DFT results

cubic Na4BrCl3 (Pm-3m) was studied in DFT (PBEsol), where its bulk modulus equals 25 GPa. Within PET-MAD-S 1.6 (machine-learned potential), orthorhombic Pt10AuAlAsP (Pmm2) is found to have a bulk modulus of 195 GPa. rhombohedral ScCrFeCoO6 (R3) was studied in DFT (PBEsol), where its bulk modulus equals 218 GPa. Within PET-OMat-S (machine-learned potential), monoclinic Ni4GeSi3 (Pm) is found to have a bulk modulus of 156 GPa. cubic Cd4SeS3 (P-43m) was studied in DFT (PBE), where its bulk modulus equals 52 GPa. PtPdGeSi (P21/m) was studied in PET-MAD-S 1.6 (machine-learned potential), where its bulk modulus equals 140 GPa. Within DFT-LDA, trigonal NiZnSn2 (P-3m1) is found to have a bulk modulus of 96 GPa. monoclinic Mn2Nb2O7 (C2/m) was studied in MACE-MPA-0 (machine-learned potential) (remark: not the ground state), where its bulk modulus equals 85 GPa. trigonal SrCdSnH2 (P3m1) was studied in RPBE, where its bulk modulus equals 31 GPa. Experiment gives MgAg (beta', Pm-3m) a bulk modulus of 66.2 GPa (single crystal, 250 K, from single-crystal elastic constants). Within PET-OMAD-S (machine-learned potential), rhombohedral MgAg (R-3m) is found to have a bulk modulus of 63 GPa. Within MACE-MPA-0 (machine-learned potential), monoclinic VRuCoNiSi8 (Cm) is found to have a bulk modulus of 150 GPa. Within MACE-MPA-0 (machine-learned potential), YLuS3 (R32) is found to have a bulk modulus of 69 GPa. Cd2HgZn2Se4S (Cm) was studied in Stillinger-Weber (force field), where its bulk modulus equals 64 GPa. Within MACE-MPA-0 (machine-learned potential), orthorhombic CdZnGeO4 (Pmma) is found to have a bulk modulus of 139 GPa. Na3LiAgCl3Br2 (Imm2) was studied in PET-MAD-S 1.6 (machine-learned potential), where its bulk modulus equals 30 GPa. Within MACE-MPA-0 (machine-learned potential), orthorhombic Zr4GaAl3 (Pmmm) is found to have a bulk modulus of 108 GPa. Within DFT (PBE), MgZnCdHgSe4 (Pm) is found to have a bulk modulus of 47 GPa. Within Stillinger-Weber (force field), orthorhombic Cd8SSeTe6 (Pmm2) is found to have a bulk modulus of 45 GPa. orthorhombic PdNiSi2 (Pmn21) was studied in PET-OMat-S (machine-learned potential), where its bulk modulus equals 150 GPa. Within DFT (PBEsol), monoclinic BaPbSn2S4 (C2/m) is found to have a bulk modulus of 50 GPa. Within DFT (PBE), rhombohedral ScIn2GaO6 (R3) is found to have a bulk modulus of 164 GPa. Within SevenNet-0 (machine-learned potential), Na8SnGeO6 (P1) is found to have a bulk modulus of 31 GPa. Within GFN1-xTB (tight binding), cubic SnGe (F-43m) is found to have a bulk modulus of 65 GPa. rhombohedral Mg2Zn2Sn3GeO12 (R3) was studied in rigid-ion Morse (force field), where its bulk modulus equals 158 GPa.